First-principles data

Sr3LaH9 [P4/mmm] by r²SCAN → formation enthalpy -0.6 eV atom⁻¹
BaHg11 [I4_1/amd, no. 141], NM calculation by r²SCAN → ρ 12.08 g/cm3, cohesive energy (E_coh) 0.75 eV atom⁻¹, electronic density of states at the Fermi level N(EF) 0.39 per eV per atom